DFT results

* baddeleyite (ZrO₂), (Nb_{Zr} + Ge_{Zr}) complex, charge -1: r²SCAN (remark: such values missed their lab check) O 1s binding energy shift relative to defect-free bulk in the initial-state approximation (single atom 4.3 Å from the defect centre) -0.64 eV, O 1s binding energy shift relative to defect-free bulk in the initial-state approximation (single atom 4.7 Å from the defect centre) -0.32 eV
* β-Ga₂O₃ [C2/m], Ag_{Ga} defect, charge +2, on the Ga site with 6 O at 1.94 to 2.07 Å: r²SCAN (remark: such values missed their lab check) O 1s BE shift vs. the defect-free crystal in the initial-state approximation (single atom 2.0 Å from the defect centre, 3rd highest in value of 3 environments at this distance) 1.66 eV, initial-state ΔEB(O 1s) w.r.t. perfect crystal (one atom at r = 2.0 Å from defect center, 2nd highest value of 3 site types at this r) 1.92 eV, initial-state O 1s core-level binding energy shift relative to pristine bulk, averaged over 2 atoms at 2.0 Å from the defect center (highest value among 3 inequivalent site types at that distance) 1.99 eV, average change in oxygen 1s binding energy from its perfect-crystal value for 2 atoms 2.1 Å from the defect center (initial-state approximation) 1.85 eV, O 1s binding energy shift relative to defect-free bulk in the initial-state approximation (single atom 3.4 Å from the defect centre) 0.75 eV
* wurtzite BeO [P63mc], F on O's site, charge -1: r²SCAN (remark: such values missed their lab check) average change in oxygen 1s binding energy from its perfect-crystal value for 2 atoms 2.3 Å from the defect center (initial-state approximation) -0.65 eV, average change in oxygen 1s binding energy from its perfect-crystal value for 2 atoms 2.4 Å from the defect center (initial-state approximation) -0.72 eV, O 1s binding energy shift relative to defect-free bulk in the initial-state approximation (single atom 2.6 Å from the defect centre) -0.29 eV, average change in oxygen 1s binding energy from its perfect-crystal value for 2 atoms 2.8 Å from the defect center (initial-state approximation) -0.41 eV, average change in oxygen 1s binding energy from its perfect-crystal value for 2 atoms 3.2 Å from the defect center (initial-state approximation) -0.86 eV, O 1s binding energy shift relative to defect-free bulk in the initial-state approximation (single atom 3.7 Å from the defect centre) -0.98 eV
* hexagonal La₂O₃, (Sr_{La} + Al_{La}) complex, charge -1: r²SCAN (remark: such values missed their lab check) O 1s binding energy shift relative to defect-free bulk in the initial-state approximation (single atom 1.3 Å from the defect centre) -0.13 eV, O 1s binding energy shift relative to defect-free bulk in the initial-state approximation (single atom 1.7 Å from the defect centre) -0.15 eV, average change in oxygen 1s binding energy from its perfect-crystal value for 2 atoms 2.9 Å from the defect center (initial-state approximation) -0.01 eV, average change in oxygen 1s binding energy from its perfect-crystal value for 2 atoms 3.0 Å from the defect center (initial-state approximation) -0.24 eV, average change in oxygen 1s binding energy from its perfect-crystal value for 2 atoms 3.4 Å from the defect center (initial-state approximation) -0.17 eV, initial-state O 1s core-level binding energy shift relative to the pristine crystal, averaged over 2 atoms at 4.3 Å from the defect center (lower value of 2 inequivalent site types at that distance) -0.41 eV
* ordered Hf₀.₅Zr₀.₅O₂ [Pc], (Hᵢ + Sr_{Hf}) complex, polar orthorhombic phase, Hf and Zr in alternate (001) planes, charge -3: r²SCAN (remark: such values missed their lab check) O 1s binding energy shift relative to defect-free bulk in the initial-state approximation (single atom 3.3 Å from the defect centre) -0.74 eV, O 1s BE shift vs. the defect-free crystal in the initial-state approximation (single atom 3.4 Å from the defect centre, 3rd highest in value of 3 environments at this distance) -0.75 eV, initial-state ΔEB(O 1s) w.r.t. perfect crystal (one atom at r = 3.4 Å from defect center, 2nd highest value of 3 site types at this r) -0.54 eV, initial-state ΔEB(O 1s), defective minus perfect crystal, for a single atom 3.4 Å from the defect centre (highest signed value of 3 site types there) -0.29 eV, O 1s binding energy shift relative to defect-free bulk in the initial-state approximation (single atom 3.6 Å from the defect centre) -0.84 eV, O 1s binding energy shift relative to defect-free bulk in the initial-state approximation (single atom 4.3 Å from the defect centre) -0.65 eV
* HfSiO₄ [I4₁/amd], (V_{O} + P_{Si}) complex, charge +1: r²SCAN (remark: such values missed their lab check) O 1s binding energy shift relative to defect-free bulk in the initial-state approximation (single atom 1.8 Å from the defect centre) 0.92 eV, average change in oxygen 1s binding energy from its perfect-crystal value for 2 atoms 2.1 Å from the defect center (initial-state approximation) 0.75 eV, average change in oxygen 1s binding energy from its perfect-crystal value for 2 atoms 2.9 Å from the defect center (initial-state approximation) 0.36 eV, initial-state O 1s core-level binding energy shift relative to the pristine crystal, averaged over 2 atoms at 3.0 Å from the defect center (lower value of 2 inequivalent site types at that distance) 0.43 eV, O 1s BE(defective) − BE(pristine), initial state only, single atom, higher-valued of 2 kinds of site at 3.0 Å from the defect centre 0.63 eV, Si 2p binding energy shift relative to defect-free bulk in the initial-state approximation (single atom 3.3 Å from the defect centre) 0.32 eV
* α-Al2O3 [R-3c], N on O's site next to Y on Al's site, charge +1: r²SCAN (remark: such values missed their lab check) initial-state O 1s core-level binding-energy shift relative to the perfect crystal (single atom 2.8 Å from the defect center, lower value of the 2 inequivalent sites at that distance) 0.03 eV, O 1s BE(defective) − BE(pristine), initial state only, single atom, higher-valued of 2 kinds of site at 2.8 Å from the defect centre 0.77 eV, O 1s binding energy shift relative to defect-free bulk in the initial-state approximation (single atom 2.9 Å from the defect centre) 0.30 eV, O 1s binding energy shift relative to defect-free bulk in the initial-state approximation (single atom 3.2 Å from the defect centre) 0.29 eV, O 1s binding energy shift relative to defect-free bulk in the initial-state approximation (single atom 3.3 Å from the defect centre) 0.00 eV, O 1s binding energy shift relative to defect-free bulk in the initial-state approximation (single atom 3.4 Å from the defect centre) 0.30 eV
* C-type Y₂O₃, (Zr_{Y} + Hf_{Y}) complex, charge 0, on the Y site with 6 O at 2.25 to 2.33 Å: r²SCAN (remark: such values missed their lab check) O 1s binding energy shift relative to defect-free bulk in the initial-state approximation (single atom 3.9 Å from the defect centre) 0.37 eV, O 1s binding energy shift relative to defect-free bulk in the initial-state approximation (single atom 4.2 Å from the defect centre) 0.16 eV, O 1s binding energy shift relative to defect-free bulk in the initial-state approximation (single atom 4.3 Å from the defect centre) 0.25 eV
* Cu₂O [Pn-3m], (Cl_{O} + Cl_{O}) complex, charge -2: r²SCAN (remark: such values missed their lab check) O 1s binding energy shift relative to defect-free bulk in the initial-state approximation (single atom 3.1 Å from the defect centre) -1.36 eV
* rutile GeO₂ [P4₂/mnm], Pt_{Ge} defect, charge 0: r²SCAN (remark: such values missed their lab check) initial-state O 1s core-level binding energy shift relative to the pristine crystal, averaged over 4 atoms at 2.0 Å from the defect center (lower value of 2 inequivalent site types at that distance) 0.21 eV, oxygen 1s initial-state chemical shift in binding energy, referenced to the perfect lattice and averaged over the 2 atoms in the higher-valued of 2 distinct sets lying 2.0 Å from the centre of the defect 0.35 eV, average change in germanium 2p binding energy from its perfect-crystal value for 2 atoms 2.9 Å from the defect center (initial-state approximation) -0.13 eV, average change in oxygen 1s binding energy from its perfect-crystal value for 4 atoms 3.3 Å from the defect center (initial-state approximation) 0.03 eV, average change in germanium 2p binding energy from its perfect-crystal value for 3 atoms 3.4 Å from the defect center (initial-state approximation) -0.02 eV
* monoclinic HfO2 [P21/c], Sc on Hf's site next to Sc on Hf's site, charge 0: r²SCAN (remark: such values missed their lab check) O 1s BE(defective) − BE(pristine), initial state only, single atom, higher-valued of 2 kinds of site at 3.0 Å from the defect centre -0.05 eV, O 1s binding energy shift relative to defect-free bulk in the initial-state approximation (single atom 3.1 Å from the defect centre) 2.77 eV, O 1s binding energy shift relative to defect-free bulk in the initial-state approximation (single atom 3.2 Å from the defect centre) -0.16 eV, O 1s binding energy shift relative to defect-free bulk in the initial-state approximation (single atom 3.8 Å from the defect centre) -0.09 eV, O 1s binding energy shift relative to defect-free bulk in the initial-state approximation (single atom 3.9 Å from the defect centre) 0.00 eV, O 1s binding energy shift relative to defect-free bulk in the initial-state approximation (single atom 5.4 Å from the defect centre) 0.20 eV